First-principles data

Crystal & Symmetry & Theory & Modulus of rigidity [GPa] & Elastic modulus (E) [GPa] \\
\hline
InAl$_{3}$S$_{6}$ & P3$_{1}$ & r2SCAN & 22 & 55 \\
Li$_{5}$Rh$_{3}$O$_{8}$ & R$\bar{3}$m & r2SCAN & 62 & 159 \\
MnZn$_{2}$As$_{2}$ & Ima2 & r2SCAN & 36 & 90 \\
Cd3ZnSe4 & P-43m & r2SCAN+rVV10 & 17 & 47 \\
Ni$_{2}$Pd$_{2}$Cu & I4/mmm & r2SCAN & 63 & 170 \\
Mn$_{4}$Al$_{2}$B$_{4}$O$_{12}$Te & I$\bar{4}$2m & r2SCAN+U & 56 & 149 \\
MoCuAsS & R3m & r2SCAN+rVV10 & 56 & 147 \\
FeO$_{3}$ & Im$\bar{3}$ & r2SCAN & 69 & 182 \\
CaMn$_{3}$V$_{4}$O$_{12}$ & C2/m & r2SCAN+U & 103 & 265 \\
Fe$_{4}$Al$_{2}$GeSi & P1 & r2SCAN & 87 & 218 \\
NiPd & P4/nmm & r2SCAN & 72 & 193 \\
ScOsO4 & I41md & r2SCAN & 87 & 231 \\